{"compound": "InGaZnO4 (amorphous)", "system": "Zn atom (bonded to 4 O; 2.83 Å from the defect) at an O vacancy (charge 0; the missing O was bonded to 1 In and 3 Zn; nearest metals Zn at 1.6 Å, In at 1.7 Å, Zn at 1.8 Å, Zn at 2.8 Å and Zn at 3.3 Å)", "method": "DFT-r2SCAN", "remark": "such values missed their lab check; a learned potential made the glass; includes a lasting rearrangement of the glass", "quadrupole coupling C_Q of ⁶⁷Zn [MHz]": -17.6, "field-gradient asymmetry η": 0.68}
{"compound": "amorphous indium gallium zinc oxide with an atomic ratio of In:Ga:Zn = 2:1:3", "system": "Zn atom (bonded to 4 O at 1.92 to 2.13 Å) (the higher in coupling of 2 such), quenched sample no. 2, free of defects", "method": "LAK on r2SCAN geometries", "remark": "such values missed their lab check; a learned potential made the glass", "quadrupole coupling C_Q of ⁶⁷Zn [MHz]": 22.6}
{"compound": "amorphous indium zinc oxide with an atomic In:Zn ratio of 1:1", "system": "Zn atom (bonded to 4 O at 1.93 to 2.02 Å) (the higher in coupling of 2 such), quenched sample no. 1, free of defects", "method": "DFT-r2SCAN", "remark": "such values missed their lab check; a learned potential made the glass", "quadrupole coupling C_Q of ⁶⁷Zn [MHz]": 15.9, "field-gradient asymmetry η": 0.53}
{"compound": "amorphous indium gallium zinc oxide with an atomic ratio of In:Ga:Zn = 1:1:4", "system": "Zn atom (bonded to 4 O; 2.57 Å from the defect) at an O vacancy (charge +2; the missing O was bonded to 1 In and 3 Zn; nearest metals Zn at 2.0 Å, Zn at 2.3 Å, In at 2.4 Å, Zn at 2.6 Å and Zn at 3.3 Å)", "method": "LAK on r2SCAN geometries", "remark": "such values missed their lab check; a learned potential made the glass", "quadrupole coupling C_Q of ⁶⁷Zn [MHz]": 20.9}
{"compound": "amorphous indium gallium zinc oxide with an atomic ratio of In:Ga:Zn = 1:1:2", "system": "Zn atom (bonded to 4 O at 1.93 to 2.07 Å), quenched sample no. 1, free of defects", "method": "HSE06 on r2SCAN geometries", "remark": "such values missed their lab check; a learned potential made the glass", "quadrupole coupling C_Q of ⁶⁷Zn [MHz]": 27.1}
{"compound": "amorphous indium gallium zinc oxide with an atomic ratio of In:Ga:Zn = 3:1:1", "system": "Zn atom (bonded to 5 O at 1.92 to 2.28 Å), quenched sample no. 1, free of defects", "method": "r2SCAN with semicore states", "remark": "such values missed their lab check; a learned potential made the glass", "quadrupole coupling C_Q of ⁶⁷Zn [MHz]": -22.3}
{"compound": "amorphous indium zinc oxide with an atomic In:Zn ratio of 1:3", "system": "Zn atom (bonded to 4 O and 1 H; to 4 O without the defect; 2.14 Å from the defect) at an O vacancy holding one H (charge -1; as H on metal; the missing O was bonded to 1 In and 3 Zn; nearest metals Zn at 1.5 Å, Zn at 1.8 Å, In at 2.0 Å, Zn at 2.5 Å and Zn at 3.1 Å)", "method": "LAK on r2SCAN geometries", "remark": "such values missed their lab check; a learned potential made the glass; it may ionize in a larger cell; metals trap two of the electrons, and in HSE06 such forms are almost never as stable as charge +1", "quadrupole coupling C_Q of ⁶⁷Zn [MHz]": 24.2}
{"compound": "amorphous In-Ga-Zn oxide (In:Ga:Zn = 1:3:6)", "system": "Zn atom (bonded to 4 O; 3.98 Å from the defect) at interstitial H (charge -1; as H on metal; nearest metals Ga at 1.6 Å, Zn at 1.9 Å, Ga at 2.5 Å, Zn at 3.2 Å and Zn at 3.5 Å)", "method": "LAK on r2SCAN geometries", "remark": "such values missed their lab check; a learned potential made the glass; usually not the lowest form at this charge; the sign means little, as η is near 1", "quadrupole coupling C_Q of ⁶⁷Zn [MHz]": 14.0}
{"compound": "amorphous indium gallium zinc oxide with an atomic ratio of In:Ga:Zn = 5:1:6", "system": "Zn atom (bonded to 4 O at 1.91 to 2.22 Å), quenched sample no. 1, free of defects", "method": "LAK on r2SCAN geometries", "remark": "such values missed their lab check; a learned potential made the glass", "quadrupole coupling C_Q of ⁶⁷Zn [MHz]": 27.7}
{"compound": "amorphous In-Ga-Zn oxide (In:Ga:Zn = 3:1:2)", "system": "Zn atom (bonded to 4 O at 1.92 to 2.04 Å), defect-free, quenched sample 1", "method": "HSE06 on r2SCAN geometries", "remark": "such values missed their lab check; a learned potential made the glass", "quadrupole coupling C_Q of ⁶⁷Zn [MHz]": 16.6}
{"compound": "amorphous indium gallium zinc oxide with an atomic ratio of In:Ga:Zn = 1:3:2", "system": "Zn atom (bonded to 4 O; 3.43 Å from the defect) at an O vacancy holding one H (charge -1; as H on metal; the missing O was bonded to 2 In and 1 Ga; nearest metals In at 1.4 Å, In at 1.8 Å, Ga at 2.3 Å, Zn at 3.4 Å and Zn at 3.4 Å)", "method": "LAK on r2SCAN geometries", "remark": "such values missed their lab check; a learned potential made the glass; metals trap two of the electrons, and in HSE06 such forms are almost never as stable as charge +1", "quadrupole coupling C_Q of ⁶⁷Zn [MHz]": 23.2}
{"compound": "amorphous indium zinc oxide with an atomic In:Zn ratio of 1:2", "system": "Zn atom (bonded to 4 O; 2.51 Å from the defect) at interstitial H (charge +1; as a hydroxyl; nearest metals Zn at 2.5 Å, Zn at 2.6 Å, In at 2.6 Å, In at 2.6 Å and Zn at 2.8 Å)", "method": "LAK on r2SCAN geometries", "remark": "such values missed their lab check; a learned potential made the glass", "quadrupole coupling C_Q of ⁶⁷Zn [MHz]": 29.0}